DFT results

According to LAK on r²SCAN geometries, an O atom (bonded to 1 In, 1 Ga and 1 Zn; 2.97 Å from the defect) at interstitial H (charge +1; as a hydroxyl; nearest metals Ga at 2.5 Å, Zn at 2.6 Å, Zn at 2.6 Å, Ga at 2.7 Å and In at 2.7 Å) in amorphous In-Ga-Zn oxide (In:Ga:Zn = 1:1:2) (remark: such values missed their lab check; a learned potential made the glass) has a ¹⁷O quadrupole coupling constant (C_Q) of 4.81 MHz. At the r2SCAN level, the (H_{i} + H_{i}) complex in zirconium silicate (space group I41/amd, No. 141) (charge 0) shows a Si Bader charge (mean of 2 atoms, 2.9 Å from defect centre) of 3.18 e and an O Bader charge (mean of 2 atoms, 3.1 Å from defect centre) of -1.49 e. According to HSE06 (partly with r²SCAN force constants) + T-matrix and Boltzmann transport, F_{i} in zinc-blende indium arsenide (space group F-43m, No. 216) (charge -1, no free-carrier scattering, 1e20 defects/cm³) (remark: the same calculation in r2SCAN missed its lab check on dopants that give free carriers; the defect's scattering is probably a little low) has a phonon thermal conductivity at 300 K including only the defect's force-constant perturbation and not its mass of 18.3 W m⁻¹ K⁻¹. At the r2SCAN level, Cu on Si's site in Si2N2O (space group Cmc21) (in its lowest form at each charge) (remark: not checked against measurements) shows a lowest principal value of the force dipole tensor at defect charge q = -3, Fermi level at the top of the valence band (positive when it dilates the crystal) of 11.5 eV, an intermediate principal component of the defect elastic dipole in charge state -3, Fermi energy at the valence-band maximum, positive for a defect that expands the host of 17.0 eV and a largest eigenvalue of the defect force-dipole tensor at charge -3, with the Fermi level at the valence band edge (positive when the defect expands the lattice) of 19.6 eV. According to r²SCAN+rVV10, tBuCOOH adsorbed on bare Co(0001) (coverage 1.19 per nm², intact) has an E_def(surface) of 0.10 eV, an adsorbate contribution to the deformation energy of 0.17 eV, an adsorbate-surface interaction energy E_int at the adsorbed geometry of -1.36 eV and a nonlocal dispersion contribution to the adsorption energy of -0.47 eV. At the unimolecular rate theory on ωB97M-V//PBE0-D3(BJ) level, gaseous CH2C(NH2)NH2 (10 Pa in 100 Pa of N2) (remark: this method missed its lab check on main-group rates; faster routes may be missing) shows a log10 of the upper-bound overall first-order rate of one-step unimolecular decomposition in s⁻¹ at 100 °C of -33.4, a log10 of the upper-bound overall first-order rate of one-step unimolecular decomposition in s⁻¹ at 200 °C of -22.7, a log10 of the upper-bound overall first-order rate of one-step unimolecular decomposition in s⁻¹ at 300 °C of -15.7, a log10 of the upper-bound overall first-order rate of one-step unimolecular decomposition in s⁻¹ at 400 °C of -10.8 and a lower-limit temperature for total one-step unimolecular decomposition at 0.01 s⁻¹ of 705 °C. According to HSE06 on r²SCAN geometries, an In atom (neighbours O at 2.09, 2.10, 2.10 and 2.25 Å; nearest metal Ga at 3.21 Å; 2.03 Å from the defect) with the most spin in its sphere at an O vacancy holding one H (charge 0; as H on metal; the missing O was bonded to 2 In, 1 Ga and 1 Zn; nearest metals In at 1.9 Å, In at 2.0 Å, In at 2.6 Å, In at 2.8 Å and Ga at 3.4 Å) in amorphous InGaZnO_x (In/Ga/Zn molar ratio 2/3/1) (remark: not checked against measurements; a learned potential made the glass; this method's Ga and In couplings were 30 to 70% too small in two measured radicals; the isotropic part lacks core polarization; this form is never the stable one in HSE06) has an isotropic ¹¹⁵In HFCC of 2063 MHz, a ¹¹⁵In hyperfine interaction along the principal axis of weakest coupling of 2012 MHz, a ¹¹⁵In hyperfine interaction along the principal axis of second-strongest coupling of 2016 MHz and a largest-magnitude eigenvalue of the In-115 hyperfine matrix of 2163 MHz. At the HSE06 (relaxed in HSE06) + transition-state theory with r²SCAN prefactors level, H interstitial in low-density amorphous InGaZnO4 (5.24 g/cm³) (168-atom sample no. 1) (remark: a learned potential made the glass; the activation energy is too high, to judge by measurements) shows a log10(D [cm²/s]) (q = +1, T = 100 °C) of -17.6, a log10(D [cm²/s]) (q = +1, T = 200 °C) of -14.2, a log10(D [cm²/s]) (q = +1, T = 300 °C) of -11.9 and a log10(D [cm²/s]) (q = +1, T = 400 °C) of -10.3.